Simulation summary

Compound; Symmetry; System; Method; Remark; Result
the reaction SiI2N(CH3)2* → SiIN(CH3)2* + I* on Si-terminated hexagonal MoSi2(10-11); -; -; harmonic transition-state theory on RPBE//rev-vdW-DF2; -; "log10 k_f(200 °C) in s⁻¹ 12.3; log10 k_f(300 °C) in s⁻¹ 12.3; log10 k_f(400 °C) in s⁻¹ 12.4"
InGaZnO4 quenched into the amorphous state at 3 K ps⁻¹; -; O atom (bonded to 2 In and 1 Zn at 1.89 to 2.06 Å) (the lower in coupling of 2 such), defect-free, melt-quenched sample 3; LAK on r2SCAN geometries; "such values missed their lab check; a learned potential made the glass"; C_Q (e²qQ/h) of ¹⁷O 4.11 MHz
a-Si3N4 slab terminated by NH2 (4.3 nm⁻²) and NH (4.3 nm⁻²); -; "reaction Mo(CO)6 → MoC6O6(NH2)* (in which the surface's Si-N bond parts, with what it took from the surface in brackets) at a full inhibitor layer of 1,2,4-triazole (bound by triazole + NH2* → C2H2N3* + NH3; 3.4 per nm²), 10 Pa gas pressure, 1.16 nm² cell"; transition-state theory on ωB97M-V//r2SCAN+rVV10; "not checked against measurements; its edge-sharing tetrahedra may be unusually reactive; one patch of a glass that a learned potential made; the slab has a lower form; with estimated vibrations"; "log10 of the net rate per site in s⁻¹ at 150 °C, for this reaction in the absence of competing ones -18.0; log10 of the net rate per site in s⁻¹ at 250 °C, for this reaction in the absence of competing ones -14.6; log10 of the net rate per site in s⁻¹ at 350 °C, for this reaction in the absence of competing ones -12.4"
fcc Ir Σ11 (113)[1-10] symmetric tilt GB with P at the boundary; -; on Ir sites, solute coverage 2.72 atoms/nm²; r²SCAN; the solute changed the boundary's structure; "nearest-neighbour P–Ir spacing (minimum) 2.34 Å; P solute Bader net charge 0.20 e; additional expansion perpendicular to the boundary plane vs. the clean boundary -0.03 Å"
monoclinic As2Se3; -; interstitial magnesium atom; r2SCAN+rVV10; -; "shortest Mg–Se bond length, q = +2 2.65 Å; shortest Mg–Se bond length, q = +1 2.66 Å; shortest Mg–Se bond length, q = 0 2.57 Å"
bare W(110); -; "C atom (bonded to H and 2 C, and to 2 W of the surface; C-C 1.46 to 1.47 Å, C-surface W 2.43 to 2.45 Å; one of 2 alike) of intact adsorbed PhSH, coverage 0.88 per nm²"; RPBE ΔSCF on r2SCAN+rVV10 geometries; "its lab check passed, but had no case like this; at best metastable, as a reacted form is lower"; BE(C 1s) relative to the Fermi edge with single-line experimental calibration 284.74 eV
isolated neutral C–Tl atom pair; -; ΔE = E_pair − ΣE_atom, lowest electronic state identified; scalar-relativistic r2SCAN; not checked against measurements; "two-body interaction energy at 0.5 Å separation 791.6 eV; two-body interaction energy at 0.6 Å separation 445.6 eV; two-body interaction energy at 0.7 Å separation 257.5 eV"
Ru; P6_3/mmc, hexagonal; As substituting for Ru at the I2 intrinsic stacking fault on (0001); r²SCAN; this method missed its lab check; Δγ per 1% of sites (dilute random solution estimate) -38.3 mJ/m²